First-principles data

A two-dimensional structure of SbSeCl was studied in DFT-HSE06, where its ionization energy equals 6.43 eV.

Within r2SCAN+D4, the Cd₂OSe (110) surface (space group I-42d) (thickness t = 7.9 Å) is found to have an ionization energy of 5.81 eV.

The (100) surface of KAuBr3 (space group C2/m) (10.8 Å film) was studied in optB88-vdW, where its ionization energy equals 5.75 eV.

The (110) surface of Hf2FePtSb2 (space group I-42d) (10.9 Å film) was studied in mTASK, where its ionization energy equals 3.40 eV.